Co₂Cu₅ (I4/mmm, #139) by r2SCAN+rVV10 (remark: doubtful: it includes the strain energy of another functional's geometry) -> enthalpy of formation 0.05 eV per atom
Cs₃AuO (P6₃/mmc, #194) by SevenNet-l3i5+D3(BJ) (machine-learned potential) -> enthalpy of formation -0.75 eV per atom
PbBrI (Pnma, #62) by rMS-RPBEl (remark: doubtful: it includes the strain energy of another functional's geometry) -> enthalpy of formation -0.67 eV per atom
ScNbO₄ (Cmcm, #63) by DFT-HSE06 -> enthalpy of formation -3.17 eV per atom
Zr₃CrO (Cmcm, #63) by DFT-r2SCAN -> enthalpy of formation -1.05 eV per atom
CuSn₄ (Ccce, #68) by DFT (LDA) (remark: doubtful: it includes the strain energy of another functional's geometry) -> enthalpy of formation 0.04 eV per atom
LiScZrCoCu2Al3 (Pm) by PET-OMat-S (machine-learned potential) -> enthalpy of formation -0.35 eV per atom
SrLaPt₂As₂ (P3̄m1, #164) by DFT-HSE06 (remark: doubtful: it includes the strain energy of another functional's geometry) -> enthalpy of formation -1.36 eV per atom
Sr₃Zn₆Ga₃PbGe₂ (Fmm2, #42) by DFT-PBEsol -> enthalpy of formation -0.37 eV per atom
CaBiO₂I (I4mm, #107) by DFT-PBEsol -> enthalpy of formation -1.93 eV per atom
Ca₂AlTaO₆ (P2₁/c, #14) by DFT-r2SCAN -> enthalpy of formation -3.36 eV per atom
Ba2PtNi (R3m) by DFT (LDA) (remark: doubtful: it includes the strain energy of another functional's geometry) -> enthalpy of formation -0.35 eV per atom
MgZrPdZn (F-43m) by DFT-r2SCAN -> enthalpy of formation -0.51 eV per atom
CaPdMnGe₂ (I4̄m2, #119) by DFT-PBEsol -> enthalpy of formation -0.54 eV per atom
ScAgSe₂ (P2₁2₁2₁, #19) by DFT-r2SCAN -> enthalpy of formation -1.27 eV per atom
ScCo₂ZnGe₂ (P3̄m1, #164) by MACE-MPA-0 (machine-learned potential) -> enthalpy of formation -0.41 eV per atom
Hf₃Se₂ (I4/mmm, #139), 2D sheet, 1L nanosheet by HSE06+D3(BJ) (remark: doubtful: it includes the strain energy of another functional's geometry) -> enthalpy of formation -0.94 eV per atom
Pb₃CdSSe₃ (Imm2, #44) by r2SCAN+rVV10 -> enthalpy of formation -0.63 eV per atom
HT-TiPtGe (Pnma) by PET-MAD-S 1.6 (machine-learned potential) -> enthalpy of formation -0.85 eV per atom
CuGe₂As₃ (Imm2, #44) by DFT-HSE06 (remark: doubtful: it includes the strain energy of another functional's geometry) -> enthalpy of formation -0.08 eV per atom
Hf₄In₂BN (P3̄m1, #164) by optB88-vdW (remark: doubtful: it includes the strain energy of another functional's geometry) -> enthalpy of formation -0.83 eV per atom
Mg2CdS2Se (Cmc21) by DFT (LDA) (remark: doubtful: it includes the strain energy of another functional's geometry) -> enthalpy of formation -1.16 eV per atom
WHfS4 (C2/m) by r2SCAN+rVV10 -> enthalpy of formation -1.18 eV per atom
RuAl₂ (I4/mmm, #139) by DFT-r2SCAN -> enthalpy of formation -0.76 eV per atom